Computed values

Formula  Space group  Case  Method  Remark  Result
ordered ZnS$_{0.8}$Te$_{0.2}$  I$\bar{4}$, No. 82  -  MACE-MPA-0 (machine-learned potential)  -  bulk modulus 62 GPa
ordered In$_{0.25}$Ga$_{0.75}$  P4mm, No. 99  Cd incorporated on the In sublattice (Cd$_\text{In}$), 1 in every 8 substituted  PBEsol+D3  doubtful  density of states within about 0.4 eV of the Fermi level 0.386 states/eV per atom
(100) RaFAt surface  P4/nmm, No. 129  thickness t = 9.6 Å  HSE06 hybrid DFT  -  surface energy 0.29 J/m2
molybdenum manganese gallium carbide (MoMnGaC)  P$\bar{3}$m1, No. 164  (11$\bar{2}$0) surface plane, thickness t = 7.4 Å  DFT (PBEsol)  -  work function 4.16 eV
AsOF  P21/c  Ge substituting for As, 1 in 8  DD-r2SCANH  -  calculated gap between filled and empty levels 4.413 eV; net spin moment of the cell 1 μB; largest spin moment on one atom 0.176 μB
Ca2Ag  I4/mcm  neutral O interstitial, 24-atom cell  HSE06 hybrid DFT  -  density of states within about 0.4 eV of the Fermi level 0.563 states/eV per atom
(100) Cs$_2$HgClBr$_3$ surface  Immm, No. 71  thickness t = 13.6 Å  DFT-LDA  doubtful: it includes the strain energy of another functional's geometry  surface energy 0.21 J/m2
titanium vanadium nitride (Ti$_3$V$_2$N$_4$)  C2/m, No. 12  -  HSE06 hybrid DFT  -  density of states within about 0.2 eV of the Fermi level 0.170 states/eV per atom
Ta-Nb-Sn compound TaNbSn  I4mm, No. 107  (100) surface plane, thickness t = 12.3 Å  r2SCAN+SOC  -  density of states within about 0.2 eV of the Fermi level 0.591 states/eV per atom
tantalum cobalt silicide (Ta$_2$CoSi$_2$)  C2/m, No. 12  (100) surface plane, thickness t = 8.4 Å  HSE06 hybrid DFT  doubtful: it includes the strain energy of another functional's geometry  surface energy 2.72 J/m2
La-Ag-Zn-Al compound La$_4$AgZn$_2$Al  R$\bar{3}$m, No. 166  (10$\bar{1}$0) surface plane, thickness t = 4.6 Å  HSE06 hybrid DFT  -  work function 2.79 eV
ordered Ta$_{0.625}$Nb$_{0.375}$C  P4/mmm, No. 123  neutral missing Ta atom (V$_\text{Ta}$) (site 2 of 2), vs. pure elements, 32 atoms/cell  r2SCAN+SOC  doubtful: it includes the strain energy of another functional's geometry  formation energy 4.12 eV
zirconium aluminum boride (ZrAl$_{17}$B$_{36}$)  R$\bar{3}$m, No. 166  -  DFT (PBEsol)  -  density of states within about 0.4 eV of the Fermi level 0.115 states/eV per atom
lithium iodate (LiIO$_3$)  P6$_3$, No. 173  (10$\bar{1}$0) surface plane, thickness t = 9.4 Å  HSE06@PBE  -  electron affinity 2.28 eV
Pd-Cu-Al compound Pd$_2$CuAl  I4/mmm, No. 139  (100) surface plane, thickness t = 10.0 Å  DFT (PBEsol)  -  surface energy 1.85 J/m2
(010) ordered Sc$_{0.5}$Ga$_{0.5}$N surface  Cm, No. 8  thickness t = 5.1 Å  SG4  -  calculated band gap 1.59 eV